Simulation summary

Task: estimate the ωB97X-D3(BJ) result for gaseous MoFCl2⁻ (quintet, anion of: dichlorofluoromolybdenum).
Answer: zero-point vibrational energy 0.088 eV

Q: What does ωB97X-D3(BJ) give for gaseous SbMe2(NHMe)⁺ (doublet, cation of: dimethyl(methylamido)antimony)?
A: The zero-point vibrational energy is 3.465 eV.

Task: estimate the ωB97X-D3(BJ) result for gaseous H2CN⁺ (singlet, rearranged, cation of: methaniminyl radical).
Answer: zero-point vibrational energy 0.766 eV, lowest harmonic vibrational frequency 697 1/cm and highest vibrational frequency in the harmonic approximation 3646 1/cm

Task: estimate the ωB97X-D3(BJ) result for gaseous Mo(NtBu)F (name: (tert-butylimido)fluoromolybdenum).
Answer: zero-point vibrational energy 3.508 eV

Task: estimate the ωB97X-D3(BJ) result for gaseous InI2⁺ (singlet, cation of: indium diiodide).
Answer: zero-point vibrational energy 0.039 eV

Task: estimate the ωB97X-D3(BJ) result for gaseous SeCl(SMe) (name: chloro(methanethiolato)selenium).
Answer: zero-point vibrational energy 1.114 eV, lowest harmonic vibrational frequency 86 1/cm and highest vibrational frequency in the harmonic approximation 3186 1/cm

Q: What does ωB97X-D3(BJ) give for gaseous AlCl(OSiMe3) (name: chloro(trimethylsiloxo)aluminium)?
A: The zero-point vibrational energy is 3.205 eV.

Q: What does ωB97X-D3(BJ) give for gaseous InMe2(Me-amd) (name: (N,N'-dimethylacetamidinato)dimethylindium)?
A: The zero-point vibrational energy is 5.522 eV.

Q: What does ωB97X-D3(BJ) give for gaseous Zr(OiPr)2 (name: diisopropoxozirconium) (remark: a ground state's spin is unsure)?
A: The zero-point vibrational energy is 5.361 eV.

Q: What does ωB97X-D3(BJ) give for gaseous GaH(OiPr) (name: hydrido(isopropoxo)gallium)?
A: The zero-point vibrational energy is 2.831 eV.

Task: estimate the ωB97X-D3(BJ) result for gaseous NbMe4 (name: tetramethylniobium).
Answer: zero-point vibrational energy 3.725 eV

Q: What does ωB97X-D3(BJ) give for gaseous PH2(vinyl)⁺ (doublet, cation of: vinylphosphine)?
A: The zero-point vibrational energy is 1.639 eV, the lowest harmonic vibrational frequency is 274 1/cm and the highest vibrational frequency in the harmonic approximation is 3269 1/cm.

Q: What does ωB97X-D3(BJ) give for gaseous Ge(CH2tBu)Cl3 (name: trichloro(neopentyl)germane)?
A: The zero-point vibrational energy is 4.241 eV.

Q: What does ωB97X-D3(BJ) give for gaseous CoF2 (name: cobalt difluoride)?
A: The zero-point vibrational energy is 0.104 eV.

Task: estimate the ωB97X-D3(BJ) result for gaseous HfI2⁻ (doublet, anion of: hafnium diiodide).
Answer: zero-point vibrational energy 0.025 eV

Q: What does ωB97X-D3(BJ) give for gaseous Zr(NMe2)2(OH)2⁻ (doublet, anion of: bis(dimethylamido)dihydroxozirconium) (remark: the ion is at best metastable)?
A: The zero-point vibrational energy is 5.044 eV.

Task: estimate the ωB97X-D3(BJ) result for gaseous AlH2(NHMe)⁺ (doublet, cation of: dihydrido(methylamido)aluminium).
Answer: zero-point vibrational energy 1.799 eV

Q: What does ωB97X-D3(BJ) give for gaseous B(OH2) (name: aquaboron) (remark: the neutral has a lower form)?
A: The zero-point vibrational energy is 0.637 eV.

Task: estimate the ωB97X-D3(BJ) result for gaseous SiH2Br2⁺ (doublet, cation of: dibromosilane).
Answer: zero-point vibrational energy 0.525 eV, lowest harmonic vibrational frequency 158 1/cm and highest vibrational frequency in the harmonic approximation 2386 1/cm

Q: What does ωB97X-D3(BJ) give for gaseous H3PO3 (name: phosphonic acid)?
A: The zero-point vibrational energy is 1.192 eV, the lowest harmonic vibrational frequency is 126 1/cm and the highest vibrational frequency in the harmonic approximation is 3862 1/cm.

Task: estimate the ωB97X-D3(BJ) result for gaseous MoCp(OMe)2⁻ (triplet, anion of: (cyclopentadienyl)dimethoxomolybdenum).
Answer: zero-point vibrational energy 4.472 eV

Q: What does ωB97X-D3(BJ) give for gaseous SnHF⁻ (doublet, anion of: fluorohydridotin)?
A: The zero-point vibrational energy is 0.161 eV.

Q: What does ωB97X-D3(BJ) give for gaseous Ru(NH3) (name: ammineruthenium) (remark: a ground state's spin is unsure)?
A: The zero-point vibrational energy is 1.006 eV, the lowest harmonic vibrational frequency is 245 1/cm and the highest vibrational frequency in the harmonic approximation is 3612 1/cm.

Q: What does ωB97X-D3(BJ) give for gaseous Mn(CO)3 (name: tricarbonylmanganese)?
A: The zero-point vibrational energy is 0.624 eV, the lowest harmonic vibrational frequency is 36 1/cm and the highest vibrational frequency in the harmonic approximation is 2178 1/cm.